First-principles data

Formula, Symmetry, Case, Method, Remark, Result
bare ruthenium(0001), -, "reaction SiMe3(NMe2) → C5H14NSi* + H* (by C-H scission; SiMe3(NMe2) = (dimethylamino)trimethylsilane), surface cell area 1.01 nm², p = 10 Pa", transition-state theory on rev-vdW-DF2//r2SCAN+rVV10, this method missed its lab check on sticking probabilities; assumes that the H is carried off, "log10 of the site-normalized net reaction rate in s⁻¹ at 150 °C, with competing channels neglected 4.4; log10 of the site-normalized net reaction rate in s⁻¹ at 250 °C, with competing channels neglected 4.3; log10 of the site-normalized net reaction rate in s⁻¹ at 350 °C, with competing channels neglected 4.1; log10 of the site-normalized net reaction rate in s⁻¹ at 450 °C, with competing channels neglected 3.4"
O vacancy near the amorphous SiO2/β-Ga2O3(-201) interface, -, "within a-SiO2, 1.4 Å beyond interface 1, first shell of 2 Si", HISS, one site in one model; a metastable level in HSE06; not converged with the cell's size; the same calculation in HSE06 missed its lab check, thermodynamic transition level ε(+2/+1) relative to the β-Ga2O3 VBM 4.81 eV
transition state of the gas-phase ligand metathesis of CrO2Cl2 with BH3 yielding CrH(O)2Cl and BH2Cl, -, "singlet pathway, elementary step 1 of 2", ωB97X-D3(BJ), -, Cr–Cl distance (bond broken in the reaction) 2.16 angstrom; Mayer bond order of the reaction's scissile Cr–Cl bond 0.88; B–H distance (bond broken in the reaction) 1.21 angstrom; Mayer bond order of the reaction's scissile B–H bond 0.86; d(Cr–H) for the bond formed by the reaction 2.43 angstrom; Mayer bond order of the new Cr–H bond made by the reaction 0.10
Ti6O, "P-31c, No. 163", -, rev-vdW-DF2, -, energy difference E(P-31m) − E(this phase) 0.013 eV per atom
SiC, "F-43m, No. 216", "under (111)[1-10] shear, all other stress components relaxed", r²SCAN, -, strain perpendicular to the slip plane at a shear strain of 42% -0.6 %
a-Si3N4 with 4.3 NH2/nm² and 4.3 NH/nm², -, "reaction [C2H3O2]* + Ru(EtCp)2 → EtCp* + [C2H3O2]Ru(EtCp) (Ru(EtCp)2 = bis(ethylcyclopentadienyl)ruthenium) at a full inhibitor layer of acetic acid (bound by AcOH + NH2* → C2H3O2* + NH3; 4.3 per nm²), less one molecule per cell,, surface cell area 1.16 nm², p = 10 Pa", transition-state theory on optB88-vdW//r2SCAN+rVV10, "not checked against measurements; from a constrained structure, not a true saddle; its edge-sharing tetrahedra may be unusually reactive; one patch of a glass that a learned potential made; the slab has a lower form; with estimated vibrations", base-10 logarithm of the unimolecular rate constant from the adsorbed state in s⁻¹ at 250 °C -35.7
rock salt AlN with In on 4.17% of the cation sites, -, "stress-free, one quasi-random Al46In2N48 cell", r²SCAN, not checked against measurements, a-axis lattice parameter 4.072 angstrom
gas-phase EI fragmentation pathway InF(OH) + e⁻ → In(OH) + F⁺ + 2e⁻, -, -, r2SCAN-D4//ωB97X-D3(BJ), not checked against measurements, thermochemical threshold at 0 K 20.58 eV
(10-14) NiCl2 surface, -, "ligand transfer Cl* + CF3COOH → CF3COO* + HCl, which hands CF3COO to a top Ni atom (originally bonded to 5 Cl), A = 1.44 nm² per surface cell", r2SCAN+rVV10, -, new O–Ni bond length in the product 1.96 angstrom
gas-phase reaction e + SeCl → Cl⁺ + Se + 2e, -, -, CCSD(T)//ωB97X-D3(BJ), not checked against measurements, thermochemical threshold at 0 K 15.50 eV
"loss of one Cl atom from adsorbed RhCl(CO)2 to the Rh(111) surface, leaving Rh(CO)2* and Cl*, at a CO precoverage of 7.9 per nm²", -, lateral cell area: 1.01 nm², harmonic transition-state theory on rev-vdW-DF2, "this method missed its lab check on clean surfaces' barriers; the barrier may be too high, as the path starts above the reactants' lowest state; the layer rearranges into a higher form than its reference, and a lower one may exist; any barrier to entering the layer is left out; may be too fast, as any rise to the separated fragments isn't counted", "log10 of the reactive sticking probability at 300 °C, assuming no blocking by the layer 0.0"
amorphous InGaZnO4, -, "In atom (neighbours O at 2.10, 2.12, 2.15, 2.23, 2.30 and 2.32 Å; nearest metal In at 2.96 Å; 5.15 Å from the defect) at an O vacancy (charge +1; the missing O was bonded to 1 In, 1 Ga and 2 Zn; nearest metals Ga at 1.9 Å, Zn at 2.2 Å, Zn at 2.3 Å, In at 2.4 Å and Zn at 3.3 Å)", HSE06 on r2SCAN geometries, a learned potential made the glass; it may ionize in a larger cell; this form is never the stable one in HSE06, Ns↑ − Ns↓ in the atom's PAW sphere 0.004 electrons; atomic p spin population (PAW sphere) 0.002 electrons; spin-up minus spin-down d occupation in the atom's PAW sphere 0.001 electrons
reaction 2 Ni(Me-amd)2(g) + SiH3CH3(g) → Ni2Si(s) + 2 HMe-amd(g) + 2 CH3NCCH2(g) + 2 CH2NH(g) + 3/2 H2(g) + CH3(g), -, "HMe-amd: N,N'-dimethylacetamidine, Me-amd: N,N'-dimethylacetamidinate", CCSD(T) with measured sublimation enthalpies and rev-vdW-DF2's formation energy of the solid, -, enthalpy change of the reaction at 298 K 3.85 eV
amorphous In-Ga-Zn-O (In:Ga:Zn = 3:1:1), -, "O atom (bonded to 1 In and 3 Zn; to 2 In and 2 Zn without the defect; 3.89 Å from the defect) at interstitial H (charge +1; as a hydroxyl; nearest metals Zn at 2.4 Å, Zn at 2.4 Å, In at 2.6 Å, Zn at 2.8 Å and Zn at 2.9 Å)", LAK on r2SCAN geometries, such values missed their lab check; a learned potential made the glass, oxygen-17 quadrupolar coupling C_Q 4.17 MHz
O/W(110) with 3.5 O atoms nm⁻² adsorbed on the originally clean surface, -, "removal of one surface atom as WO3(g), A = 0.85 nm² per surface cell", r2SCAN+rVV10, not checked against measurements; an upper bound, "minimum removal energy over the sites sampled, any ligands coming from the surface 12.00 eV"
isolated system of one neutral beryllium atom and one neutral tungsten atom, -, "lowest-energy state found, separate α and β spatial orbitals", scalar-relativistic MP2, unlike r2SCAN's, N↑ − N↓ at 0.25 Å separation 2; N↑ − N↓ at 0.3 Å separation 2; N↑ − N↓ at 0.35 Å separation 2; N↑ − N↓ at 1.6 Å separation 0.00
monoclinic HfO2, "P2_1/c, No. 14", "Au incorporated on the Hf sublattice, M_tot = 0 μ_B at q = -3, M_tot = 1 μ_B at q = -4", HISS, it has rearranged away from the named sites; one charge is never the lowest (negative U); such values missed their lab check, "E_rel (q = -3, from the q = -4 geometry) 2.11 eV; Huang–Rhys factor S for relaxation in charge state -3 from the geometry of charge state -4 91; effective phonon energy ħΩ in charge state -3, along the -3/-4 configuration coordinate 21 meV; effective phonon energy ħΩ in charge state -4, along the -3/-4 configuration coordinate 19 meV"
surface step CH3C(O)O* + O* → CH2C(O)O* + OH* on the (110) face of molybdenum, -, -, rev-vdW-DF2, -, "length of the breaking C-H bond in the transition state 1.60 angstrom; length of the forming H-O bond in the transition state 1.12 angstrom; transition-state imaginary-mode wavenumber with immobile slab atoms, sign dropped 649 cm^-1; Bader charge on the adsorbate in the transition state (net) -1.89 e; zero-point energy correction to the forward activation energy -0.11 eV"
tetragonal (P42/nmc) HfO2 with La on 3.12% of the cation sites and Ta on 3.12% of the cation sites, -, "stress-free, one quasi-random Hf30LaTaO64 cell", LDA, "the same calculation in r2SCAN+rVV10 missed its lab check; the tetragonal cell is distorted, and is tetragonal only on average; functionals disagree widely", "⟨ε^S⟩, static relative permittivity 32.9; lowest principal static κ at fixed strain 22.0; middle principal static relative permittivity at fixed strain 35.5; largest principal static εr at constant strain 41.2"
tantalum incorporated on the nickel sublattice at the Σ5 (310) symmetric tilt grain boundary about [001] in CsCl-type NiAl, -, number of solute atoms per unit GB area = 3.86 nm⁻², PBEsol + Landauer transport, the same calculation in r2SCAN missed its lab check on pure metals' clean boundaries; may not be converged, excess specific resistance relative to the clean boundary 0.484 fΩ m²; resistance–area product (RA) 1.04 fΩ m²; electron reflection coefficient R (mean) 51.1 %; ballistic Landauer conductance per unit area 0.4919 ×10¹⁵ S/m²
a-InZnO (In:Zn = 1:1), -, "O atom (bonded to 4 In at 2.15 to 2.27 Å), quenched structure 1, no defects", r²SCAN, such values missed their lab check; a learned potential made the glass, oxygen-17 quadrupolar coupling C_Q -1.47 MHz; EFG tensor asymmetry 0.29
"hydrogenated amorphous silicon carbonitride (a-SiCN:H, 39 at.% H, Si36N22C28H54 cell)", -, "reaction Si-N + H2 → Si-H + H-N of one molecule with one Si-N bond, at one 1.78 Å bond picked as typical, with the attacked Si bonded to 3 N and 1 C, and the leaving N to 3 Si at angles of 120° and 125° to the bond, with the molecule beside it, before it reacts", r2SCAN+rVV10, the glass is a bond-switching model, "separation between the Si under attack and the departing N 1.78 angstrom; Si(attacked)–H(attacking, from the molecule) distance 4.86 angstrom; attacking hydrogen–transferred hydrogen separation 0.75 angstrom; distance between the leaving-group nitrogen and the transferring hydrogen 4.60 angstrom"
W2C, P-31m, "Ru migration by the vacancy mechanism, on W's site, paired with a vacancy of W, rich limits set by the pure elements or spontaneous vacancies, ignoring other compounds", PBEsol on r2SCAN geometries, the same calculation in r2SCAN missed its lab check; diffusion in real samples may be far faster, "activation energy of diffusion with equilibrium vacancies, W-rich 4.47 eV; activation energy of diffusion with equilibrium vacancies, C-rich 4.36 eV"
amorphous In-Zn oxide (In:Zn = 2:1), -, "O atom (bonded to 2 In and 2 Zn; 2.83 Å from the defect) at an O vacancy holding one H (charge -1; as H on metal; the missing O was bonded to 3 In and 1 Zn; nearest metals Zn at 1.8 Å, In at 1.8 Å, In at 2.2 Å, Zn at 2.9 Å and In at 3.2 Å)", r²SCAN, "such values missed their lab check; a learned potential made the glass; it may ionize in a larger cell; metals trap two of the electrons, and in HSE06 such forms are almost never as stable as charge +1", oxygen-17 quadrupolar coupling C_Q -3.23 MHz; EFG tensor asymmetry 0.13
Ir(111) slab with a p(2×2) array of O adatoms in threefold fcc positions (¼ monolayer), -, "O atom (bonded to H and C, and to Ir of the surface; donating an H bond to O) of intact adsorbed iPrOH, coverage = 0.98/nm2", RPBE ΔSCF on r2SCAN+rVV10 geometries, -, oxygen 1s electron binding energy below the Fermi level after calibration against a single experimental peak 532.73 eV
adsorbed layer of N atoms on Al-terminated Al3Ti(110), -, lateral cell area: 1.4 nm², r2SCAN+rVV10//rev-vdW-DF2, "not checked against measurements; the surface itself rearranges; may be far too high, as forms that rebuild the surface were set aside", "average formation energy per adsorbate with respect to N2 gas, 12.9 adsorbates/nm² -1.72 eV; average formation energy per adsorbate with respect to N2 gas, 15.0 adsorbates/nm² -1.66 eV"
pristine p(2×2)-reconstructed Si(100) with buckled dimers, -, "O atom (bonded to C; 4.3 Å above the adsorbate-free surface's top heavy atom; one of 3 alike) of intact adsorbed W(CO)6, coverage = 0.85/nm2", r2SCAN+rVV10, "at best metastable, as a reacted form is lower", length of the O–C bond 1.14 angstrom
InO⁻ + I dissociation channel of electron attachment to an isolated InOI molecule, -, -, PBE0-D3(BJ)//ωB97X-D3(BJ), not checked against measurements, thermochemical threshold at 0 K 0.10 eV
2H-MoS2, P63/mmc, interstitial Zn, HSE, a lower state may be missing; this method missed its lab check on levels, "E_ZPL (electron capture, initial charge +2) 0.87 eV; relaxation energy for electron capture in charge state +2 0.03 eV; peak emission energy Eem for electron capture at charge +2 (if radiative) 0.84 eV; PL band width W(300 K) for electron capture by the +2 state 0.09 eV"
gaseous Cr(acac)⁻, -, "septet, anion of: (acetylacetonato)chromium", PBE0-D3(BJ)//ωB97X-D3(BJ), "the triplet is spin-contaminated, so the true gap may differ much", electronic energy of the triplet relative to the septet 0.27 eV
the gas-phase dissociative ionization e⁻ + SiMe3Br → SiMe3 + Br⁺ + 2 e⁻, -, -, CCSD(T)//ωB97X-D3(BJ), not checked against measurements, thermochemical threshold at 0 K 15.98 eV
SiH4 adsorbed on bare GaN(10-10), -, "coverage 1.01 per nm², intact", ωB97M-V//r2SCAN+rVV10, "not checked against measurements; at best metastable, as a reacted form is lower in r2SCAN+rVV10", adsorption energy (negative if bound) -0.49 eV